{"compound": "NaCuHgSnS4", "space_group": "I-4", "method": "MACE-MPA-0 (machine-learned potential)", "formation enthalpy [eV per atom]": -0.47}
{"compound": "orthorhombic lanthanum nickel carbide (LaNiC2)", "space_group": "Amm2", "method": "r²SCAN", "formation enthalpy [eV per atom]": -0.41}